Computed values

formula & space group & theory & absorption of a small sphere in water (400 to 700 nm) [μm²/μm³] & absorption of a small sphere in water (700 to 1350 nm) [μm²/μm³] \\
\hline
Hf1 Ni4 Sc2 Si4 & Immm, No. 71 & r2SCAN & 15 & 4.9 \\
Au3 Ba1 In3 & Pmmn, No. 59 & r2SCAN & 18 & 3.9 \\
Hf1 Pd2 & I4/mmm, No. 139 & r2SCAN & 12 & 9.0 \\
La4P2SeCl & P2/m & r²SCAN+rVV10 & 13 & 27 \\